First-principles data

AlB2N3 (space group Imm2, #44), [010]–[001] shear strain: +0.75% | GGA-PBE (remark: doubtful) | harmonic average of the effective mass of holes over crystal directions: 0.756 m_e
CsKSn2Br6 (space group P4/mmm) | GGA-PBEsol (remark: doubtful: the gap is so narrow that the bands may be inverted) | harmonic average of the effective mass of holes over crystal directions: 0.028 m_e
tetragonal barium metatitanate, -0.5% strain applied along the [001] axis | TPSS (remark: doubtful) | harmonic average of the effective mass of holes over crystal directions: 1.246 m_e
ScGaCu2O4 (space group P-3m1, #164) | vdW-DF-cx (remark: doubtful) | harmonic average of the effective mass of holes over crystal directions: 1.226 m_e
ordered SnS1.5Se0.5 (space group Cm, #8), 6 GPa | r²SCAN+rVV10 (remark: doubtful) | harmonic average of the effective mass of holes over crystal directions: 0.709 m_e
Mg3ScGaO6 (space group R3m), +0.75% shear strain between [1-100] and [0001] | r²SCAN | harmonic average of the effective mass of holes over crystal directions: 1.298 m_e
SnBaS2 (space group P2_1/c, #14), uniaxially strained by +2% along [010], zero transverse strain | r²SCAN | harmonic average of the effective mass of holes over crystal directions: 0.500 m_e | energy relative to the unstrained structure: 1.578 meV atom⁻¹ | uniaxial stress (tension positive): 0.819 GPa
AgNaO (space group I4/mmm, #139) | LAK | harmonic average of the effective mass of holes over crystal directions: 2.870 m_e